Task: estimate the DFT-PBEsol result for C3 Cd1 Zr4 [P63/mmc, hexagonal].
Answer: formation energy -0.79 eV atom⁻¹

Q: What does PET-OMat-S+D3(BJ) (machine-learned potential) give for Bi1 Cl6 Sc1 [R-3, rhombohedral]?
A: The formation energy is -1.82 eV atom⁻¹.

Task: estimate the DFT-PBEsol result for La2 Mn3 Sn4 Zn1 [P-4m2, tetragonal] (remark: not the ground state).
Answer: formation energy -0.27 eV atom⁻¹

Task: estimate the DFT-HSE06 result for Ti9Mn3CN2 [P-3m1].
Answer: formation energy -0.71 eV atom⁻¹

Task: estimate the rVV10 result for C7H3F2Sb [P21/m].
Answer: formation energy -0.18 eV atom⁻¹

Task: estimate the optB86b-vdW result for C16H22Br6F2As2Sn [P-1, triclinic] (remark: doubtful: it includes the strain energy of another functional's geometry).
Answer: formation energy -0.25 eV atom⁻¹

Q: What does DFT-HSE06 give for Mo2 O8 Ti1 V1 [Cmmm, orthorhombic] (remark: not the ground state)?
A: The formation energy is -2.38 eV atom⁻¹.

Q: What does HSE06+D3(BJ) give for Br1 I1 Te1 Zr1 [R3m, rhombohedral]?
A: The formation energy is -0.82 eV atom⁻¹.